DFT results

ZnO with 41.7% cation-site Be doping in the layered-hexagonal (h-BN-type) phase, layers held planar (stress-free, Zn$_{28}$Be$_{20}$O$_{48}$ SQS supercell, one configuration) was studied in DFT-LDA (remark: not checked against measurements), where its lattice parameter a equals 3.052 Å and its cell length c equals 4.706 Å.
LaMgAg (P$\bar{6}$2m) was studied in DFT (r2SCAN), where its lattice parameter a equals 7.939 Å and its cell length c equals 4.340 Å. In experiments on it, a = 7.888 Å (ZrNiAl type).
TiO$_{2}$ (anatase, 8 f.u.) with 2 of the Ti sites occupied by B and 1 of the O sites vacant (most stable arrangement identified, P1 cell fully relaxed at 0 GPa, ideal anatase axis convention with a ≤ b) was studied in DFT (PBEsol) (remark: not checked against measurements; the anatase cell is probably only metastable), where its lattice parameter a equals 3.716 Å, its unit cell parameter b equals 3.832 Å, its unit-cell dimension c equals 9.548 Å, its volume per formula unit equals 33.94 Å^3 and its maximum deviation of the cell angles from 90° equals 3.2 °.
Within hybrid DFT (HSE06), Cd-substituted wurtzite ZnO (4.17% cation-site substitution) (stress-free, Zn$_{46}$Cd$_{2}$O$_{48}$ SQS supercell, one configuration) (remark: not checked against measurements) is found to have a lattice parameter a of 3.264 Å and a cell length c of 5.241 Å.
Within DFT (r2SCAN), layered hexagonal GaN (layers constrained to be planar) doped with 12.5% Zn on the cation sublattice and charge-compensated by 4.17% vacancies on the N sublattice (stress-free, Ga$_{42}$Zn$_{6}$N$_{46}$ SQS supercell, one configuration) (remark: not checked against measurements) is found to have a lattice parameter a of 3.335 Å and a cell length c of 4.680 Å.
wurtzite-structure GaN containing 16.7 at.% magnesium and 16.7 at.% zirconium relative to total cations ((0001) growth plane, -2% biaxial strain, disorder represented by a single quasi-random Ga$_{32}$Mg$_{8}$Zr$_{8}$N$_{48}$ supercell) was studied in DFT (PBEsol) (remark: not checked against measurements), where its lattice parameter a equals 3.224 Å and its cell length c equals 5.310 Å.
Lu-substituted wurtzite GaN (33.3% cation-site substitution) ((0001) growth plane, -1% biaxial strain, disorder represented by a single quasi-random Ga$_{32}$Lu$_{16}$N$_{48}$ supercell) was studied in r²SCAN+rVV10 (remark: not checked against measurements), where its lattice parameter a equals 3.324 Å and its cell length c equals 5.318 Å.
Mg-substituted wurtzite ZnO (50% cation-site substitution) ((0001) growth plane, -1% biaxial strain, disorder represented by a single quasi-random Zn$_{24}$Mg$_{24}$O$_{48}$ supercell) was studied in DFT (r2SCAN) (remark: not checked against measurements), where its lattice parameter a equals 3.222 Å and its cell length c equals 5.206 Å.
Al$_{0.67}$Sc$_{0.33}$N with 8.33% cation-site B doping in the layered-hexagonal (h-BN-type) phase, layers held planar (stress-free, Al$_{28}$Sc$_{16}$B$_{4}$N$_{48}$ SQS supercell, one configuration) was studied in DFT-LDA (remark: not checked against measurements), where its lattice parameter a equals 3.343 Å and its cell length c equals 4.338 Å.
zinc blende Zn$_{0.67}$Mg$_{0.33}$O doped with 8.33% Be on the cation sites (stress-free, Zn$_{28}$Mg$_{16}$Be$_{4}$O$_{48}$ SQS supercell, one configuration) was studied in DFT-LDA (remark: not checked against measurements), where its lattice parameter a equals 4.434 Å.
TiO$_{2}$ (anatase, 12 f.u.) with 1 of the Ti sites occupied by Ba and 1 of the O sites vacant (most stable arrangement identified, P1 cell fully relaxed at 0 GPa, ideal anatase axis convention with a ≤ b) was studied in DFT-LDA (remark: not checked against measurements; the anatase cell is partly reconstructed), where its lattice parameter a equals 3.465 Å, its unit cell parameter b equals 3.693 Å, its unit-cell dimension c equals 10.743 Å, its volume per formula unit equals 34.33 Å^3 and its maximum deviation of the cell angles from 90° equals 2.7 °.
Within r²SCAN+rVV10, hafnium-alloyed rutile TiO$_{2}$ containing 1 Hf in place of Ti per 8 formula units ((001) film, +2% epitaxial strain, C2 phase, parent rutile axes a ≤ b) (remark: not checked against measurements) is found to have a lattice parameter a of 4.713 Å, a unit cell parameter b of 4.713 Å, a unit-cell dimension c of 2.956 Å, a volume per formula unit of 32.83 Å^3 and a maximum deviation of the cell angles from 90° of 0.5 °.
Within DFT (PBEsol), zinc blende AlN doped with 29.2% Sc on the cation sites (stress-free, Al$_{34}$Sc$_{14}$N$_{48}$ SQS supercell, one configuration) is found to have a lattice parameter a of 4.513 Å.
Within DFT (r2SCAN), AlN:Li,V (4.17 and 4.17 cat%, respectively), layered hexagonal structure with the layers fixed flat (stress-free, Al$_{44}$Li$_{2}$V$_{2}$N$_{48}$ SQS supercell, one configuration) (remark: not checked against measurements) is found to have a lattice parameter a of 3.296 Å and a cell length c of 4.155 Å.
wurtzite GaN with Sr on 4.17% of the cation sites and Si on 4.17% of the cation sites (stress-free, one quasi-random Ga44Sr2Si2N48 cell) was studied in DFT (r2SCAN) (remark: not checked against measurements), where its lattice parameter a equals 3.204 Å and its cell length c equals 5.216 Å.
Within r²SCAN+rVV10, wurtzite-structure GaN containing 16.7 at.% beryllium and 16.7 at.% tin relative to total cations (stress-free, Ga$_{32}$Be$_{8}$Sn$_{8}$N$_{48}$ SQS supercell, one configuration) (remark: not checked against measurements) is found to have a lattice parameter a of 3.175 Å and a cell length c of 5.156 Å.